Simulation summary

With DFT (PBEsol), we obtain for monoclinic BeWO3 (P21/c) (partner: Ru(0001), face: (0 0 1)) a work of adhesion to Ru(0001) (PBEsol) of 1.27 J m⁻², a PBEsol wetting ratio with Ru(0001) of 0.21 and an interfacial energy γ_int against Ru(0001) from DFT-PBEsol of 2.27 J m⁻².